{"compound": "Pd at the Σ13 (431)[1̄11] symmetric tilt grain boundary in fcc Cu", "system": "Cu substitutional site, 1.6 Å off the boundary plane, 1 solute/0.98 nm²", "method": "r2SCAN meta-GGA", "remark": "this method missed its lab check", "solute binding energy relative to a substitutional site in bulk Cu, negative if bound [eV]": -0.19}
{"compound": "BN", "space_group": "F4̄3m, No. 216", "system": "recoil event initiated on the nitrogen sublattice, PKA bonded to 4 B, 184-atom supercell, T = 0 K, recoil about 3° off [111] and 68° from the direction to a bonded neighbor, impact parameter 0.2 Å with the B atom 4.7 Å ahead", "method": "r²SCAN molecular dynamics", "maximum kinetic energy of any atom other than the PKA at a recoil energy of 11.9 eV [eV]": 0.6, "maximum kinetic energy of any atom other than the PKA at a recoil energy of 14.3 eV [eV]": 0.8, "maximum kinetic energy of any atom other than the PKA at a recoil energy of 17.2 eV [eV]": 0.9, "maximum kinetic energy of any atom other than the PKA at a recoil energy of 20.6 eV [eV]": 1.2, "maximum kinetic energy of any atom other than the PKA at a recoil energy of 24.8 eV [eV]": 1.4, "maximum kinetic energy of any atom other than the PKA at a recoil energy of 29.7 eV [eV]": 3.4}
{"compound": "perovskite SrTiO3 with 4 Ca for Sr and 4 Zr for Ti in 8 formula units", "system": "one quasi-random cell, stress-free, space group P1, pseudocubic axes a ≤ b ≤ c, single domain at 0 K and fixed strain", "method": "DFT (PBEsol)", "remark": "the same calculation in r2SCAN+rVV10 missed its lab check; the perovskite cell's tilts and polarity may come from its cation order; seems to include a switch that may be irreversible; the cell is polar, so this may be a frozen ferroelectric's response; omits the quantum motion that keeps real SrTiO3 non-polar", "large-signal permittivity along a over ±1 MV/cm": 107, "a-axis polarisation induced by a field of 1 MV/cm in the less polarisable sense [μC cm⁻²]": 5.72, "energy storage density at 1 MV/cm along the a axis, in the stiffer sense [J/cm³]": 2.69, "a-axis polarisation induced by a field of 1 MV/cm in the more polarisable sense [μC cm⁻²]": 13.11, "a-axis stored energy density U at 1 MV/cm for the softer polarity [J/cm³]": 3.75}
{"compound": "bare RuO₂(110) surface", "system": "ordered monolayer of the amine C12H27N (R-NH2 → RNH2*, R = dodecyl), 5.1 molecules per square nanometre, with 2 in the computational cell", "method": "rev-vdW-DF2", "remark": "r2SCAN+rVV10's magnetism here may be an artefact; not every molecule is bonded to the surface; without spin, though the layer may be magnetic", "tail gauche bond count [per cell]": 0, "mean molecule–substrate bond count [per molecule]": 0.5, "bond distance between the adsorbate N and the surface Ru [Å]": 2.15}
{"compound": "amorphous In-Zn oxide (In:Zn = 1:3)", "system": "Zn atom (bonded to 4 O; 3.82 Å from the defect) at an O vacancy holding one H (charge +1; as H on metal; the missing O was bonded to 1 In and 3 Zn; nearest metals Zn at 1.8 Å, In at 2.1 Å, Zn at 2.5 Å, Zn at 2.6 Å and Zn at 2.9 Å)", "method": "r2SCAN meta-GGA", "remark": "not checked against measurements; a learned potential made the glass; without the cell's charged background, about 0.2 eV higher per unit of positive charge; with the core hole its sign may differ", "initial-state chemical shift of the Zn 1s binding energy from its mean in the defect-free film [eV]": 0.11, "initial-state zinc 1s core-electron binding energy minus that of the same atom without the defect [eV]": 0.12}
{"compound": "MgZnSe2", "space_group": "P-4m2", "system": "Ge on Se's site, an ordered alloy, in the growth that favours it most, with chemical potentials relative to the elements of 0 eV for Ge and -1.66 eV for Se", "method": "r²SCAN+rVV10 with HSE06 band edges", "remark": "not checked against measurements", "formation energy at the VBM for charge state +2 [eV]": 1.05, "formation energy at the VBM for charge state +1 [eV]": 1.70, "formation energy at the VBM for charge state 0 [eV]": 2.62, "formation energy at the VBM for charge state -1 [eV]": 4.49, "formation energy at the VBM for charge state -2 [eV]": 7.46, "formation energy with the Fermi level at midgap [eV]": 2.62}
{"compound": "hydroxylated monoclinic HfO2(-111), with 2.3 terminal OH, 2.3 bridging OH and 2.3 H2O per nm²", "system": "C atom (in C4H12NSi; bonded to 2 H, N and C; C-N 1.50 Å, C-C 1.53 Å) of the adsorbed product of the step O-H* + SiH2(NEt2)2 → O-SiH2(NEt2)* + HNEt2, coverage 0.76 per nm²", "method": "HSE06 ΔSCF on r²SCAN+rVV10 geometries", "remark": "its lab check passed, but had no case like this; the product may have lower forms", "C 1s BE (vs. E_vac of the adsorbate-free surface, one-point calibration to experiment) [eV]": 290.28}
{"compound": "capacitor at V = 0 (film: wurtzite Al₀.₆₇Sc₀.₃₃N (0001), both electrodes: TiN (111) with Ti termination)", "system": "8 cation planes thick, ordered alloy with zigzag chains of the rarer cation, rock-salt TiN strained to fit the film, single domain, with Mg in place of all the outermost cations at its top interface, polarized toward the top interface", "method": "LDA on r²SCAN+rVV10 geometries", "remark": "not checked against measurements; the electrode is strained by up to 5.6%; an interface reacted", "Φ_n(top interface) − Φ_n(stoichiometric top interface) [eV]": -0.60}
{"compound": "amorphous In-Ga-Zn-O (In:Ga:Zn = 10:1:1)", "system": "O atom (neighbours In at 2.04 Å (which has 6 O), In at 2.05 Å (5 O), In at 2.11 Å (6 O)), non-defective cell, melt-quench realization 5, spectrum broadened by 1 eV, photon energies calibrated using the experimental ZnO peak", "method": "r²SCAN with a full core hole", "remark": "not checked against measurements; a learned potential made the glass", "O K-edge absorption intensity at the top of peak 1 of 3 (as a cross section) [Mb]": 0.99, "X-ray absorption cross-section σ at the 2nd of 3 O K-edge peaks [Mb]": 0.68, "photoabsorption cross-section σ at the 3rd of 3 O K-edge peaks [Mb]": 0.69}
{"compound": "Si(100)-(2×1), with one OH and one H on each dimer, and every OH on the same side of the row", "system": "Cl atom (bonded to Nb; Cl-Nb 2.33 Å; one of 4 alike) of intact adsorbed NbCl5, coverage 0.85 per nm²", "method": "r²SCAN on r²SCAN+rVV10 geometries", "remark": "the surface is metastable, as it has a lower form; less sure, as electrons probably drifted into a level that the hole pulls down", "Bader charge of Cl with the core hole (hole charge included) [e]": 0.08, "number of electrons gained by the adsorbate on core-hole formation from Bader analysis, which overestimates the charge transfer": 0.25}
{"compound": "decomposition of surface-bound MoF₆ to surface-bound MoF₅ and F on Mo(321) with 5.4 coadsorbed CH₃ per nm²", "system": "lateral cell area: 1.11 nm²", "method": "harmonic transition-state theory on r²SCAN+rVV10//rev-vdW-DF2", "remark": "the same calculation in rev-vdW-DF2 missed its lab check on clean surfaces' barriers; may be too fast, as any rise to the separated fragments isn't counted; further bonds break past the saddle", "common logarithm of the reaction probability per surface collision from the gas phase at 300 °C, layer blocking not included": 0.0}
{"compound": "SiH₂Cl₂* → SiH₂Cl* + Cl*, Ni/Si-terminated NiSi(111), 1.9 Me-amd nm⁻² precoverage", "system": "1.54 nm² cell, Me-amd: N,N'-dimethylacetamidinate", "method": "optB88-vdW//rev-vdW-DF2", "remark": "the same calculation in rev-vdW-DF2 missed its lab check on clean surfaces' barriers; an adsorbed state may be short-lived; the search may have missed a lower arrangement of the layer; getting through the layer probably has a higher barrier; an earlier saddle may be higher; the top lies below the separated reactants or products", "reaction barrier measured from the adsorbed reactant [eV]": -0.02}
{"compound": "the gas-phase insertion SiH3N(CH3)2 + GeH2 → CH3N(CH3)SiH2GeH3", "method": "transition-state theory with Eckart tunneling on r²SCAN-D4//ωB97X-D3(BJ)", "remark": "the same calculation in ωB97M-V missed its lab check on rates; part of the path wasn't followed, so the barrier may be higher; overstated, as the saddle lies below the reactants; may be far slower at low pressure", "log10 k at 100 °C (high-pressure limit, k in cm³ molecule⁻¹ s⁻¹)": -9.4, "log10 k at 200 °C (high-pressure limit, k in cm³ molecule⁻¹ s⁻¹)": -9.4, "log10 k at 300 °C (high-pressure limit, k in cm³ molecule⁻¹ s⁻¹)": -9.4, "log10 k at 400 °C (high-pressure limit, k in cm³ molecule⁻¹ s⁻¹)": -9.4}
{"compound": "the gas-phase ligand exchange ScCl3 + GeH4 → ScHCl2 + GeH3Cl", "method": "ωB97M-V//ωB97X-D3(BJ)", "remark": "not checked against measurements", "reaction enthalpy ΔH_r (298 K) [kJ/mol]": 148.9, "reaction free energy ΔG at 100 °C and 1 bar [kJ/mol]": 138.9, "reaction free energy ΔG at 200 °C and 1 bar [kJ/mol]": 135.6, "reaction free energy ΔG at 300 °C and 1 bar [kJ/mol]": 132.2, "reaction free energy ΔG at 400 °C and 1 bar [kJ/mol]": 128.6}
{"compound": "gaseous Ir((CH3)3CNH)(CO)3", "method": "ωB97X-D3(BJ)", "total dipole moment [D]": 1.48}
{"compound": "TiTaN₂", "space_group": "I4₁/amd, No. 141", "system": "indium substituting for titanium (InTi), ordered alloy", "method": "r2SCAN meta-GGA", "In Bader charge [e]": 1.74, "local magnetic moment on In [μB]": 0, "relaxation volume ΔV_rel [Å3]": 7.9, "minimum In-N distance [Å]": 2.21}
{"compound": "SiCl₂F₂* dissociation to SiClF₂* + Cl* on the Ti₅Si₃(0001) surface exposing both Si and Ti", "method": "r²SCAN+rVV10//rev-vdW-DF2", "remark": "not checked against measurements; run without spin, with rev-vdW-DF2's change with spin added; the program warned about an electronic state", "reaction energy for separately adsorbed reactants and products [eV]": -1.90}
{"compound": "CaF₂(111)", "system": "ligand transfer F* + HCl → Cl* + HF, which hands Cl to a top Ca atom (originally bonded to 7 F), A = 1.52 nm² per surface cell", "method": "r²SCAN+rVV10", "remark": "not checked against measurements", "lowest bound-state energy found, referenced to the separated reactants [eV]": -0.92, "ΔE_rxn from the most strongly bound state found to the separated products [eV]": 0.74}
{"compound": "TiO₂(001) (anatase, hydroxylated, terminal OH at 4.7 nm⁻²)", "system": "surface Ti atom (bonded to 6 O; 1.5 Å below the adsorbate-free surface's top heavy atom) beside reacted SiH2I2 (split into H2ISi (on O) and I (on Ti)), surface coverage 0.78 nm⁻²", "method": "r²SCAN ΔSCF on r²SCAN+rVV10 geometries", "remark": "its lab check passed, but had no case like this; the real surface's full reconstruction is left out; other products may be lower; less sure for a transition metal in a compound", "initial-state contribution to the substrate-referenced titanium 2p3/2 binding-energy shift [eV]": -0.73}
{"compound": "HCOOH(a) → HCO(a) + OH(a) on the rhodium (100) surface", "method": "optB88-vdW//rev-vdW-DF2", "remark": "not checked against measurements", "reaction energy for separately adsorbed reactants and products [eV]": -0.70}
{"compound": "a shorted capacitor of wurtzite Al0.67Sc0.33N (0001) between Ir(111) electrodes", "system": "8 cation planes thick, ordered alloy with zigzag chains of the rarer cation, fcc Ir strained to fit the film, abrupt single-domain model, polarized from bottom to top, with one N vacancy in the outermost layer at the bottom interface, one per 55 Å², neutral cell", "method": "PBEsol with a finer k-mesh on r²SCAN+rVV10 geometries", "remark": "not checked against measurements", "uncorrected E_vac relative to N₂ at 0 K [eV]": 1.56}
{"compound": "dissociation of SiH₂Cl₂* into SiHCl₂* and H* on the Si-terminated C54 TiSi₂(111) surface precovered with 15.4 F atoms/nm²", "system": "lateral cell area: 1.36 nm²", "method": "r²SCAN+rVV10//rev-vdW-DF2", "remark": "the same calculation in rev-vdW-DF2 missed its lab check on clean surfaces' barriers; the layer has a lower arrangement that the search missed; the surface itself rearranges; counts from the reactant's rearranged layer; may include a further rebuilding of the surface", "apparent activation energy relative to the gas-phase reactant [eV]": 1.02}
{"compound": "monoclinic ZrO₂", "system": "hydrogen interstitial (Hᵢ), q = +1, defect density 1×10²⁰ cm⁻³, without phonon-carrier scattering", "method": "HSE06 (partly with r²SCAN force constants) + T-matrix and Boltzmann transport", "remark": "the same calculation in r2SCAN missed its lab check on dopants that give free carriers; the defect's scattering is probably a little low; the host's anharmonic force constants fit less well than usual", "mean defect scattering rate of 1.5 THz phonons [ns⁻¹]": 0.31, "mean defect scattering rate of 2 THz phonons [ns⁻¹]": 0.88, "mean defect scattering rate of 4 THz phonons [ns⁻¹]": 25, "mean defect scattering rate of 6 THz phonons [ns⁻¹]": 41, "mean defect scattering rate of 8 THz phonons [ns⁻¹]": 60}
{"compound": "amorphous indium zinc oxide with an atomic In:Zn ratio of 1:2", "system": "O atom (bonded to 1 In and 3 Zn; 3.88 Å from the defect) at two interstitial H from a split H2 (charge 0; as one H on metal and a hydroxyl; the metals nearest to either H are Zn at 1.6 Å, Zn at 2.4 Å, Zn at 2.4 Å, Zn at 2.5 Å and In at 2.6 Å)", "method": "r2SCAN meta-GGA", "remark": "not checked against measurements; a learned potential made the glass; with the core hole its sign may differ", "initial-state chemical shift of the O 1s binding energy from its mean in the defect-free film [eV]": 0.28, "initial-state oxygen 1s core-electron binding energy minus that of the same atom without the defect [eV]": 0.00}